Simulation summary

- ordered WSnS3.5Se0.5 in Cm, point defect V_S^{×} (site 2 of 5), 36-atom supercell: r2SCAN mean radial displacement of the defect's first coordination shell (positive outward) 0.234 angstrom, max. displacement of host atoms 0.367 angstrom
- B1 Mg3 N3 in P63/m, point defect B_N^{×}, 28-atom supercell: HSE06 mean radial displacement of the defect's first coordination shell (positive outward) 0.131 angstrom, max. displacement of host atoms 0.185 angstrom
- Ca2 I6 Pb1 in P-31m, point defect Pb_Ca^{×}, 27-atom supercell: r2SCAN+D3(BJ) mean radial displacement of the defect's first coordination shell (positive outward) 0.093 angstrom, max. displacement of host atoms 0.094 angstrom
- ordered Zr0.5Ti0.5N in P-3m1, point defect V_N^{×} (next to 3 Ti and 3 Zr), 32-atom supercell: r2SCAN mean radial displacement of the defect's first coordination shell (positive outward) 0.051 angstrom, max. displacement of host atoms 0.148 angstrom
- Ga1 Pt1 Rh2 Sc4 in R-3m, point defect V_Ga^{×}, 32-atom supercell: r2SCAN mean radial displacement of the defect's first coordination shell (positive outward) -0.086 angstrom, max. displacement of host atoms 0.098 angstrom
- N1 Sc1 Sn1 Ti1 in P-3m1, point defect Sn_Ti^{×}, 32-atom supercell: r2SCAN mean radial displacement of the defect's first coordination shell (positive outward) 0.273 angstrom, max. displacement of host atoms 0.275 angstrom
- Mo3Ru2Ni in P-6m2, neutral Ni vacancy, 54-atom cell: r2SCAN mean radial displacement of the defect's first coordination shell (positive outward) -0.011 angstrom, max. displacement of host atoms 0.076 angstrom
- Bi2 Br1 O4 Sm1 in P4/mmm, point defect V_Br^{×}, 32-atom supercell: PBEsol mean radial displacement of the defect's first coordination shell (positive outward) -0.001 angstrom, max. displacement of host atoms 0.029 angstrom
- ordered In0.5Ga0.5As0.875Sb0.125 in Pm, point defect V_In^{×} (site 4 of 4), 32-atom supercell: r2SCAN mean radial displacement of the defect's first coordination shell (positive outward) -0.247 angstrom, max. displacement of host atoms 0.300 angstrom
- NbCo4Cu in F-43m, neutral Co-on-Nb antisite, 24-atom cell: r2SCAN mean radial displacement of the defect's first coordination shell (positive outward) -0.026 angstrom, max. displacement of host atoms 0.031 angstrom
- Al1 Te2 Zr6 in P31m, point defect Zr_Te^{×}, 27-atom supercell: r2SCAN mean radial displacement of the defect's first coordination shell (positive outward) 0.000 angstrom, max. displacement of host atoms 0.174 angstrom
- Nb1 Ni1 Ta1 in Fmmm, point defect V_Ta^{×}, 36-atom supercell: r2SCAN mean radial displacement of the defect's first coordination shell (positive outward) -0.016 angstrom, max. displacement of host atoms 0.297 angstrom